First-principles data

Tl2Sn2S5 (space group C2/c) | r²SCAN+rVV10 | energy required to release solid S: 0.52 eV per atom | first-stage gravimetric sulfur release capacity: 3.0 %
CuGaS2 (space group Cm) | r2SCAN meta-GGA | energy required to release solid S: 1.25 eV per atom | first-stage gravimetric sulfur release capacity: 21.7 %
YAcS<sub>3</sub> (space group Pnma, no. 62) | r²SCAN+rVV10 (remark: the crystal is unstable) | energy required to release solid S: 2.81 eV per atom
RbCuZrS<sub>3</sub> (space group Cmcm, no. 63) | r2SCAN meta-GGA | energy required to release solid S: 1.80 eV per atom | first-stage gravimetric sulfur release capacity: 6.4 %
NaLu<sub>5</sub>S<sub>8</sub> (space group C2/m, no. 12) | r2SCAN meta-GGA (remark: the crystal is unstable) | energy required to release solid S: 3.16 eV per atom